| crystal | space group | system | theory | result | experiment |
|---|---|---|---|---|---|
| tetragonal TiRh | - | - | r²SCAN | mass density 8.50 g cm⁻³; ΔE vs. competing phases 24 meV/atom; cohesive energy 5.85 eV/atom; density of states at the Fermi level 1.12 per eV per atom | TiRh (phase not stated): density 8.31 g/cm³ |
| monoclinic cobalt titanium sulfide CoTi₂S₄ | C2/m | - | r²SCAN | volume per atom 16 Å³ per atom | - |
| CaCu3Ru4O12 | Im-3 | double counting: fixed, kelvin: 600 | r2SCAN+DMFT at 600 K with a fixed double counting, paramagnetic | energy gap from paramagnetic DMFT 0.0 eV | - |
| cubic MnRh₃ intermetallic | Pm3̄m | - | revTPSS | total magnetic moment per atom 0.0 μ_B/atom | - |
| tetragonal niobium vanadium phosphide NbV₂P | P4₂/n | nonmagnetic calculation | r²SCAN | computed bandgap 0.0 eV | - |
| ThNiGe3 | P2/m | - | r²SCAN | formation energy -0.6 eV/atom | - |
| BaB2S4 | Cc | - | diffusion Monte Carlo on cohesion (with LDA's fixed nodes) | cohesive energy E_coh from diffusion quantum Monte Carlo 4.81 eV/atom | - |
| Zr2MoIn | Fm-3m | (110) surface | r²SCAN | surface formation energy 1.8 J/m^2 | - |
| monoclinic Ca1 F8 Sb2 | C2 | - | r2SCAN+rVV10 | volume per atom 15 Å³ per atom | - |
| monoclinic As1 P3 Si2 Zn2 | C2 | - | HSE06 | computed smallest direct gap 1.90 eV | - |
| WC-type ZrSe | - | - | r²SCAN | mass density 7.03 g cm⁻³; ΔE vs. competing phases -143 meV/atom; density of states at the Fermi level 0.08 per eV per atom | - |
| clausthalite (lead(II) selenide) | - | - | r2SCAN+rVV10 | mass density 8.20 g cm⁻³; ΔE vs. competing phases -357 meV/atom; cohesive energy 3.55 eV/atom | density 8.1 g/cm³ (clausthalite, cubic, single crystal), cohesive energy 523 kJ/mol, or 2.71 eV per atom (heats of formation) |